Computed values

According to transition-state theory on optB88-vdW//r²SCAN+rVV10, tricarbonyl(cycloheptatriene)molybdenum adsorbed on a full inhibitor layer of bis(dimethylamino)dimethylsilane (bound by SiMe2(NMe2)2 → SiC4H12N* + C2H6N*; 1.1 per nm²), less one molecule per cell, on bare TiN(100) (1.78 nm² cell) (remark: not checked against measurements; with estimated vibrations) has a Arrhenius activation energy of molecular desorption (250 °C) of 1.94 eV, a log10 of the rate constant of molecular desorption in s⁻¹ (150 °C) of -3.0, a log10 of the rate constant of molecular desorption in s⁻¹ (250 °C) of 1.5 and a log10 of the rate constant of molecular desorption in s⁻¹ (350 °C) of 4.5.
According to transition-state theory on r²SCAN+rVV10, H2 adsorbed on amorphous HfO2 with adsorbed O-Ru(C6H6)(chd·H)* (OH density 6.7 per nm²) from the addition of Ru(C6H6)(chd) to O-H* with no gas-phase byproduct (A = 1.19 nm² per cell) (remark: not checked against measurements; one patch of a glass that a learned potential made) has a Arrhenius activation energy of molecular desorption (250 °C) of 0.04 eV, a log10 of the prefactor of molecular desorption in s⁻¹ (250 °C) of 12.8, a log10 of the rate constant of molecular desorption in s⁻¹ (150 °C) of 12.3, a log10 of the rate constant of molecular desorption in s⁻¹ (250 °C) of 12.4, a log10 of the rate constant of molecular desorption in s⁻¹ (350 °C) of 12.4 and a log10 of the rate constant of molecular desorption in s⁻¹ (450 °C) of 12.4.
According to transition-state theory on optB88-vdW//r²SCAN+rVV10, the reaction Ru(tmm)(CO)3 → Ru(tmm)(CO)2* + CO* (Ru(tmm)(CO)3 = tricarbonyl(trimethylenemethane)ruthenium) at a full inhibitor layer of butylamine (bound by BuNH2 → C4H10N* + ½ H2; 6.1 per nm²), less one molecule per cell, on clean Cu(111) (10 Pa gas pressure, 1.48 nm² cell) (remark: not checked against measurements; an unconfirmed saddle; with estimated vibrations) has a log10 of the rate constant of the reaction from the adsorbed state in s⁻¹ (250 °C) of -17.6, a log10 of the reverse rate constant in s⁻¹ (250 °C) of 11.4 and a log10 of the forward rate per site in s⁻¹, ignoring the reverse reaction (250 °C) of -25.3.
According to transition-state theory on ωB97M-V//r²SCAN+rVV10, the reaction [C2H3O2]* + RuCpEt(CO)2 → [C2H3O2]Ru(C5H5)Et(CO)* + CO (RuCpEt(CO)2 = dicarbonyl(cyclopentadienyl)(ethyl)ruthenium) at a full inhibitor layer of acetic acid (bound by AcOH + OH* → C2H3O2* + H2O; 3.4 per nm²), less one molecule per cell, on OH-terminated amorphous SiO2 (4.1 OH nm⁻²) (10 Pa gas pressure, 1.45 nm² cell) (remark: not checked against measurements; an unconfirmed saddle; one patch of a glass that a learned potential made; the slab has a lower form; with estimated vibrations) has a log10 of the rate constant of the reaction from the adsorbed state in s⁻¹ (250 °C) of -12.2.
According to optB88-vdW//r²SCAN+rVV10, tricarbonyl(trimethylenemethane)ruthenium adsorbed on a full inhibitor layer of 1-octanethiol (bound by OctSH → C8H17S* + ½ H2; 5.7 per nm²) on clean Ru(0001) (A = 1.57 nm² per cell) (remark: not checked against measurements) has a molecular adsorption energy (negative if bound) of -0.42 eV.
According to rev-vdW-DF2//r²SCAN+rVV10, the reaction C6H5* + H2O → C6H6 + OH* at a full inhibitor layer of C6H6 (bound by C6H6 → C6H5* + ½ H2; 2.7 per nm²) on clean W(110) (A = 1.48 nm² per cell) (remark: r2SCAN+rVV10 missed its lab check on layers' densities and losses; includes a rearrangement of the surface) has an activation barrier (from the adsorbed state) of 0.10 eV.